Crystal & Symmetry & System & Theory & Remark & Result \\
\hline
m-HfO$_{2}$(001)/a-SiO$_{2}$ heterostructure & - & O atom (bonded to 3 Hf at 2.01 to 2.09 Å; 2.4 Å from the defect's centre; 3.3 Å into the monoclinic HfO2 from the interface) at an O vacancy (charge 0; 2.5 Å into the monoclinic HfO2 from the interface) in a stack & HSE06 ΔSCF & atoms' shifts narrowly missed their lab check; one small model of the interface & O 1s core-level shift (CLS) referenced to the same atom in the defect-free cell 0.03 eV \\
fluorinated ($\bar{1}$11) surface of monoclinic HfO$_{2}$ with 18.3 F atoms per nm² & - & O atom (bonded to H and O) of intact adsorbed H2O2, coverage = 0.76/nm2 & PBEsol ΔSCF on r2SCAN+rVV10 geometries & not checked against measurements; the surface is metastable, as it has a lower form; a bond of the surface opens; less sure, as electrons probably drifted into a level that the hole pulls down & shift in oxygen 1s binding energy from that of oxygen bonded to hydrogen and oxygen in H$_{2}$O$_{2}$ vapor 0.39 eV \\
amorphous In-Ga-Zn-O (In:Ga:Zn = 5:1:3) & - & O atom (of a hydroxyl; neighbours In at 2.18 Å (which has 5 O), In at 2.20 Å (6 O), Zn at 2.38 Å (5 O); H at 0.998 Å; 1.0 Å from the defect) at interstitial H (charge +1; as a hydroxyl; nearest metals Zn at 2.4 Å, Ga at 2.4 Å, In at 2.4 Å, In at 2.5 Å and Zn at 2.6 Å) & r2SCAN ΔSCF & a learned potential made the glass; without the cell's charged background, about 0.2 eV higher per unit of positive charge & O 1s core-level shift (CLS) from the mean O binding energy in the pristine film 0.99 eV \\
amorphous InGaZnO4 of low density (5.24 g/cm³) & - & O atom (neighbours Zn at 1.95 Å (which has 4 O), Zn at 1.95 Å (4 O), In at 2.14 Å (6 O), In at 2.29 Å (4 O); 3.68 Å from the defect) at an O vacancy holding one H (charge -1; as H on metal; the missing O was bonded to 2 In and 1 Zn; nearest metals In at 1.5 Å, In at 1.8 Å, Zn at 2.1 Å, Ga at 3.3 Å and Zn at 3.5 Å) & HSE06 ΔSCF on r2SCAN geometries & not checked against measurements; a learned potential made the glass; it may ionize in a larger cell; metals trap two of the electrons, and in HSE06 such forms are almost never as stable as charge +1; without the cell's charged background, about 0.2 eV higher per unit of positive charge & O 1s core-level shift (CLS) from the mean O binding energy in the pristine film -0.01 eV \\
amorphous HfO$_{2}$ on an amorphous In$_{3}$GaZn$_{2}$O$_{8}$ substrate & - & O atom (bonded to 1 H at 0.97 Å, 1 Ga at 1.90 Å and 1 In at 2.21 Å; bonded to the added H; 6.3 Å into the amorphous In3GaZn2O8 from the interface) at W on In's site with added H (charge +4; 4.5 Å into the amorphous In3GaZn2O8 from the interface) in a stack & HSE06 ΔSCF & atoms' shifts narrowly missed their lab check; one small model of the interface; includes a wider rearrangement of the stack & O 1s core-level shift (CLS) referenced to the same atom in the defect-free cell 2.92 eV \\
zirconium silicate (ZrSiO$_{4}$) & I4$_{1}$/amd, no. 141 & vacancy–yttrium complex ($\mathrm{V_{O}}$–$\mathrm{Y_{Zr}}$), charge +1, atom: O with 2 Si at 1.65 to 1.75 Å and 1 Zr at 2.33 Å, 4.2 Å from the defect & PBEsol ΔSCF on r2SCAN geometries & such values missed their lab check & O 1s binding energy shift with respect to the pristine bulk 1.49 eV \\
hydroxylated hexagonal La2O3(0001), with 10.0 OH per nm² & - & surface O atom (bonded to H and 2 La; accepting an H bond from O; 0.1 Å below the adsorbate-free surface's top heavy atom) beside reacted SiH2I2 (split into H2ISi (on O) and I (on La)), coverage 0.83 per nm² & HSE06 ΔSCF on r2SCAN+rVV10 geometries & its lab check passed, but had no case like this; one of several forms of this termination; the surface is metastable, as it has a lower form; the substrate's O line converged slowly; other products may be lower; a little less sure, as it converged slowly & oxygen 1s core-electron binding energy shift (ΔCEBE) from the same level in the substrate 2.38 eV \\
O(2×1)/Mo(110) with threefold-hollow adsorption at θ_O = 0.5 & - & O atom (bonded to S, and to Mo of the surface) of intact adsorbed MeSO3H, coverage = 0.89/nm2 & RPBE ΔSCF on r2SCAN+rVV10 geometries & not checked against measurements; at best metastable, as a reacted form is lower & core-level O 1s binding-energy shift (relative to O bonded to S in gaseous MeSO3H, 1.43 Å from its heavy neighbour, after adding the adsorbate-free surface's work function) -1.29 eV \\